Mg2CoCu3 in R-3m | PBEsol | compression modulus 116 GPa
CdGeTeO6 in P312, No. 149 | SevenNet-l3i5 (machine-learned potential) | elastic stiffness coefficient c44 30.64 GPa | ν (Hill average) 0.315 | longitudinal wave velocity of the polycrystalline aggregate 5.361 km/s | speed of sound (shear waves, polycrystal) 2.786 km/s | Debye temperature from elastic wave velocities 399.3 K
Ni5Ag in P4/mmm, No. 123, lattice parameters set to Pd5Ag values | LDA (remark: doubtful: a control may not isolate what it is meant to, or may not be quite as described) | magnetic moment 0.53 μB per atom
ordered NaIn0.5Ga0.5S2 in I-4, No. 82, lattice parameters set to Na2InGaSe4 values | PBEsol | calculated energy gap 1.87 eV
ZrPd3 in I4/mmm | r2SCAN+SOC | near-Fermi-level density of states (DOS, window half-width ≈ 0.2 eV) 0.343 states/eV per atom | average vF 5.360 10⁵ m/s
CsRbLa2O4 in P-6m2, +1.5% biaxial strain in the (0001) plane | revM11 | calculated minimum direct band gap 9.680 eV
TlSbF6 in R-3m, No. 166 | PBEsol | calculated minimum direct band gap 4.505 eV
TiReS3Se in P3m1, No. 156 | HSE06+D3(BJ) | ΔHf -0.89 eV atom⁻¹
KIn3Br4 in Cmmm, No. 65 | r2SCAN | density 4.006 g cm⁻³ | mean distance to the closest neighbouring atom 3.301 Å | lattice parameter a 9.401 Å | lattice parameter b 13.26 Å | lattice constant c 4.677 Å | ⟨d⟩ from the K site to its 6 NNs 3.290 Å
NbIr2Cu in I4/mmm, No. 139 | HSE06 | calculated energy gap 0.00 eV
Ca2PdCuAl4 in Amm2, No. 38 | HSE06 | near-Fermi-level density of states (DOS, window half-width ≈ 0.2 eV) 0.315 states/eV per atom
Cu2AgZn in P4/mmm, No. 123 | MACE-MPA-0 (machine-learned potential) (remark: without LO-TO splitting) | ω_max(Γ) 192 cm⁻¹